First-principles data

DFT-r2SCAN run on Ni2ZnGe (Fm-3m) finished: shear modulus = 42.3 GPa, Young's modulus = 117 GPa, Poisson ratio = 0.39, density = 8.99 g/cm³, hydrostatic bulk modulus = 177 GPa, universal anisotropy index = 5.1
r2SCAN+U+rVV10 run on Fe3(PO4)2·8H2O (C2/m) finished: mean Bader charge (Fe) = 1.53 e, mean Bader charge (H) = 0.63 e, mean Bader charge (P) = 3.86 e, mean Bader charge (O) = -1.40 e
DFT-r2SCAN run on orthorhombic NbPd5 (#65) finished: mean Bader basin volume (Nb) = 12.5 Å³, mean Bader basin volume (Pd) = 15.8 Å³
r2SCAN+rVV10 run on tetragonal BaBiGeIr (#129) finished: interband ε2 (0.5 eV) = 15, interband ε2 (0.75 eV) = 6.1, interband ε2 (1 eV) = 13, interband ε2 (1.25 eV) = 14, interband ε2 (1.5 eV) = 16, interband ε2 (2 eV) = 11
DFT-r2SCAN run on monoclinic Bi2Ca4O9 (#14) finished: electron density of states mass = 0.85 m_e, effective density of conduction states at 300 K = 2e+19 per cm³, distance to the next conduction band = 0.00 eV, hole mass = 5.6 m_e, hole density of states mass = 6.4 m_e, effective density of valence states at 300 K = 4.1e+20 per cm³
r2SCAN+rVV10 run on rhombohedral Br8CaCd3 (#166) finished: energy above hull = 9 meV/atom, cohesive energy = 2.86 eV/atom, density = 4.75 g/cm³
DFT-r2SCAN run on monoclinic ordered BaAg3In0.5Al0.5 (#12) finished: electrons per atom (filled shells, Ba 5p) = 6.0, band centre from the Fermi level (filled shells, Ba 5p) = -14.23 eV, electrons per atom (filled shells, Ag 4d) = 9.8, band centre from the Fermi level (filled shells, Ag 4d) = -5.01 eV, electrons per atom (filled shells, In 5s) = 1.5, band centre from the Fermi level (filled shells, In 5s) = -5.76 eV
r2SCAN+rVV10 run on tetragonal As4BeCdSn2 (#82) finished: mean Bader charge (Be) = 1.57 e, mean Bader charge (Cd) = 0.52 e, mean Bader charge (Sn) = 0.82 e, mean Bader charge (As) = -0.93 e
DFT-r2SCAN run on tetragonal Fe3Hf4Mn (#123) finished: sizes of spin moments (with spin-orbit coupling, Mn) = 2.92 μB, sizes of spin moments (with spin-orbit coupling, Fe) = 1.12 μB, net spin moment (with spin-orbit coupling) = 1.49 μB per formula unit
r2SCAN+rVV10 run on orthorhombic PtSe2 (#61) finished: gap slope with pressure = -151 meV/GPa, calculated gap slope with log volume = 4.59 eV, calculated least direct gap slope with log volume = 7.16 eV, hydrostatic bulk modulus = 30.3 GPa
r2SCAN+U+rVV10 run on monoclinic Cl6Rb3Ti (#15) finished: volume = 28.8 Å³/atom
r2SCAN+U run on trigonal Br6CsGaNp (#149) finished: site moments (Np) = 3.01 μB, site moments (Br) = -0.03 μB
r2SCAN+rVV10 run on AgBiSeS (P63mc) finished: distance to the next valence band = 0.00 eV
DFT-r2SCAN run on hexagonal As2CaNi2Sc (#194) finished: interband ε2 (3 eV) = 12, interband ε2 (5 eV) = 8.7
r2SCAN shifted to the HSE06 gap run on K2Co3S4 (Fmmm) finished: calculated onset above band gap = 0.50 eV, onset of direct absorption at 10 per μm = 2.99 eV, direct absorption at 589 nm = 0.00 per μm, efficiency of an ideal solar cell 0.5 μm thick by direct absorption = 5.0 %
DFT-r2SCAN run on monoclinic Al4Ga3Ti2 (#12) finished: volume = 15.8 Å³/atom